DFT results

| formula | functional | remark | result |
|---|---|---|---|
| 1L WSSe (S side down) contacted by TiN (110) | r²SCAN+rVV10 with HSE06 band edges | this method failed a lab check: a barrier's change between two contacts, against spectra | n-type SBH 0.277 eV; p-type SBH 1.65 eV |
| tetragonal Sn (100) grown on hexagonal RhTe (101̄0) | r²SCAN+rVV10 | - | separation work 1.15 J/m^2; closest atomic contact across the interface 2.72 Å; contact potential Vc -0.631 eV |
| orthorhombic PtF₄ (100) grown on tetragonal PbClF (001) | r²SCAN+rVV10 | - | separation work 0.718 J/m^2; closest atomic contact across the interface 2.29 Å; interfacial dipole 2.57 eV |
| CaI₂/MoSTe bilayer | r²SCAN+rVV10 with HSE06 band edges | this method failed a lab check: barrier for holes | valence band lineup (bottom layer measured from the top layer) 2.36 eV |
| interface of In₀.₆₂₅Al₀.₃₇₅As₀.₃₁₂₅P₀.₆₈₇₅ with MgS₁₋ₓSeₓ (x = 0.3125), (110) orientation, at the in-plane lattice constant of GaAs | HSE06 with spin–orbit coupling | - | valence band lineup (first layer measured from the second layer) 1.86 eV; computed Eg(first layer) 1.79 eV; computed Eg(second layer) 3.99 eV |
| orthorhombic CuSe₂ (101) grown on orthorhombic MgTe₂O₅ (110) | r²SCAN+rVV10 | - | closest atomic contact across the interface 2.30 Å; interfacial dipole -0.137 eV |
| tetragonal HfO₂ (100) on top of cubic BN (110) | r²SCAN+rVV10 with HSE06 band edges | - | valence band lineup (film measured from the substrate) -1.58 eV; conduction band lineup (film measured from the substrate) -1.07 eV |
| monolayer PtTe2 on Sc(10-10) | r²SCAN+rVV10 with HSE06 band edges | the sheet didn't stay whole; this method failed a lab check: a barrier's change between two contacts, against spectra | n-type SBH 1.26 eV; p-type SBH -0.605 eV |
| cubic LaSe (100) on a tetragonal BaSe₃ (100) substrate | r²SCAN+rVV10 with HSE06 band edges | this method failed a lab check: a barrier's change between two metals on one substrate | n-type SBH 1.16 eV; p-type SBH 0.699 eV |
| VSi₂/CdTe (110) contact | r²SCAN with HSE06 band edges | this method failed a lab check: a barrier's change between two contacts on one III–V crystal; this method failed a lab check: a barrier's change between two nitrides or other such compounds on Si or Ge | n-type SBH 0.114 eV; p-type SBH 1.13 eV |
| cubic Cu₃Au (100) grown on cubic LuN (100) | r²SCAN+rVV10 | - | closest atomic contact across the interface 2.00 Å; interfacial dipole 1.64 eV |
| 1L SnS₂ contacted by VSe₂ | r²SCAN+rVV10 with HSE06 band edges | this method failed a lab check: a barrier's change between two contacts, against spectra | n-type SBH 0.345 eV; p-type SBH 2.12 eV |